DFT results

- reaction Ir(C2H4)2(acac)* → Ir(C2H4)2* + acac* on Ir(111) precovered with 5.0 C2H5 per nm², 1.61 nm² cell, acac: acetylacetonate: rev-vdW-DF2 (remark: this method missed its lab check on clean surfaces' barriers; the barrier may be too high, as the path starts above the reactants' lowest state; DFT didn't follow the whole path) activation barrier from the adsorbed reactant 2.82 eV, energy of the transition state relative to the gas-phase reactant 2.04 eV
- reaction Rh(C2H4)2(acac)* → Rh(C2H4)(acac)* + C2H4* on Rh(111) precovered with 6.4 CH3 per nm², 1.57 nm² cell, acac: acetylacetonate: r2SCAN+rVV10//rev-vdW-DF2 (remark: the same calculation in rev-vdW-DF2 missed its lab check on clean surfaces' barriers; a lower path may have been missed; DFT didn't follow the whole path; the slab's lower magnetic state isn't used) activation barrier from the adsorbed reactant 1.13 eV, energy of the transition state relative to the gas-phase reactant 0.10 eV
- MoCl5* dissociation to MoCl4* + Cl* on B/Mo(321) with 16.2 B atoms/nm², slab area 1.11 × 10⁻¹⁴ cm² per cell: RPBE//rev-vdW-DF2 (remark: it may split as it lands; the search may have missed a lower arrangement of the layer) activation barrier from the adsorbed reactant 0.14 eV
- reaction chd* → cyclo[CH2CHCHCHCHCH]* + H* on Ru(0001) precovered with 11.8 H per nm², 1.02 nm² cell, chd: 1,3-cyclohexadiene: r2SCAN+rVV10//rev-vdW-DF2 (remark: the same calculation in rev-vdW-DF2 missed its lab check on clean surfaces' barriers) activation barrier from the adsorbed reactant 0.23 eV, energy of the transition state less that on the clean surface, both relative to the gas 1.06 eV
- Si(CH3)2(CHCH2)(ads) → Si(CH3)2(ads) + CH2CH(ads) on η2-phase CuAl(001), Al/Cu-terminated, Miller indices referred to axes b < c < a: optB88-vdW//rev-vdW-DF2 (remark: the same calculation in rev-vdW-DF2 missed its lab check) activation barrier from the adsorbed reactant 1.68 eV
- reaction Hf(CH3)Cp2* → Hf(CH3)(Cp)* + (Cp)* on Hf/N-terminated HfN(100): rev-vdW-DF2 (remark: this method missed its lab check) activation barrier from the adsorbed reactant 1.09 eV
- reaction Co(EtCp)2* → Co(EtCp)* + (EtCp)* on Si-terminated CoSi2(111) precovered with 5.4 Cl per nm², slab area 1.49 × 10⁻¹⁴ cm² per cell: optB88-vdW//rev-vdW-DF2 (remark: the same calculation in rev-vdW-DF2 missed its lab check on clean surfaces' barriers; includes a transfer of charge that depends on the cell, and is probably overstated; the saddle has no imaginary mode on a rigid slab; DFT didn't follow the whole path; the saddle is mainly another motion than the bond's breaking) activation barrier from the adsorbed reactant 2.83 eV
- Al(acac)(CH3)* → Al(CH3)* + acac* (acac = acetylacetonate) over the Al termination of NiAl(100), acac: acetylacetonate: optB88-vdW//rev-vdW-DF2 (remark: the same calculation in rev-vdW-DF2 missed its lab check) activation barrier from the adsorbed reactant 1.05 eV
- reaction Cu(cyclo[CCH2CH2CHCHCH2CH2CH])(hfac)* → Cu(hfac)* + cyclo[CCH2CH2CHCHCH2CH2CH]* on Al/Cu-terminated θ-CuAl2(101), hfac: hexafluoroacetylacetonate: optB88-vdW//rev-vdW-DF2 (remark: the same calculation in rev-vdW-DF2 missed its lab check; the saddle has no imaginary mode on a rigid slab; the barrier may be too low, as DFT didn't follow the whole path) activation barrier from the adsorbed reactant 0.34 eV
- *Al(CH3CH(CH2)CH3)2Cl → *Al(CH3CH(CH2)CH3)2 + *Cl on RuAl(110) (Al/Ru termination): rev-vdW-DF2 (remark: this method missed its lab check) activation barrier from the adsorbed reactant 0.33 eV, energy of the transition state relative to the gas-phase reactant -2.28 eV
- W(CH3)6(ads) → W(CH2)(CH3)5(ads) + H(ads) on tetragonal WSi2(112) (Si termination, Si precoverage 14.5 nm⁻²), slab area 1.24 × 10⁻¹⁴ cm² per cell: optB88-vdW//rev-vdW-DF2 (remark: the same calculation in rev-vdW-DF2 missed its lab check on clean surfaces' barriers; an adsorbed state may be short-lived; the search may have missed a lower arrangement of the layer; a lower path, on which other bonds change too, may exist; the barrier may be too low, as DFT didn't follow the whole path) activation barrier from the adsorbed reactant 1.97 eV
- MoSi2(110) surface step SiI3(a) → SiI2(a) + I(a) (tetragonal phase, Mo/Si-terminated): r2SCAN+rVV10//rev-vdW-DF2 (remark: the same calculation in rev-vdW-DF2 missed its lab check) activation barrier from the adsorbed reactant 0.41 eV